First-principles data

An O atom (in CH2O2; bonded to C, and to Si of the surface) of reacted HCOOH (inserted into a surface Si-Si bond) on Si(100)-(2×1), with one F on each dimer atom (coverage 0.85 per nm²) was studied in r²SCAN ΔSCF on r²SCAN+rVV10 geometries (remark: other products may be lower), where its core-level O 1s binding energy (from the vacuum level of the adsorbate-free surface, calibrated to one measured line) equals 538.19 eV.
Within PBEsol ΔSCF on r²SCAN+rVV10 geometries, a surface O atom (bonded to H and Hf, and to In of the adsorbate; level with the adsorbate-free surface's top heavy atom) beside the adsorbed product of the step O-H* + InMe3 → O-InMe2* + CH4 on hydroxylated monoclinic HfO2(-111), with 2.3 terminal OH, 2.3 bridging OH and 2.3 H2O per nm² (coverage 0.76 per nm²) (remark: its lab check passed, but had no case like this; the product may have lower forms) is found to have a core-level O 1s binding energy (from the vacuum level of the adsorbate-free surface, calibrated to one measured line) of 536.15 eV and a core-level O 1s binding-energy shift (relative to the substrate's own line) of 1.27 eV.
Within r²SCAN ΔSCF on r²SCAN+rVV10 geometries, an O atom (bonded to H and C; accepting an H bond from O, donating 2 H bonds to O) of intact adsorbed acetylacetone (enol) on hydroxylated anatase TiO2(001), with 4.7 terminal OH per nm² (coverage 0.78 per nm²) (remark: the real surface's full reconstruction is left out) is found to have a core-level O 1s binding energy (from the vacuum level of the adsorbate-free surface, calibrated to one measured line) of 539.04 eV, a core-level O 1s binding-energy shift (relative to the substrate's own line) of 3.39 eV, an initial-state part of the O 1s shift (relative to the substrate's own line) of 1.59 eV and a final-state (screening) part of the O 1s shift (relative to the substrate's own line) of 1.80 eV.
A surface O atom (bonded to H and Zn, and to Si of the adsorbate; donating an H bond to O; 0.7 Å above the adsorbate-free surface's top heavy atom) beside intact adsorbed SiH2Cl2 on hydroxylated wurtzite ZnO(0001), with 5.6 bridging OH per nm² (coverage 0.92 per nm²) was studied in PBEsol ΔSCF on r²SCAN+rVV10 geometries (remark: its lab check passed, but had no case like this; the slab has an unscreened polarization field; the slab's own field lowers the top's lines by roughly 0.2 eV against the substrate's; at best metastable, as a reacted form is lower; a bond of the surface opens), where its core-level O 1s binding energy (from the vacuum level of the adsorbate-free surface, calibrated to one measured line) equals 534.91 eV and its core-level O 1s binding-energy shift (relative to the substrate's own line) equals 1.39 eV.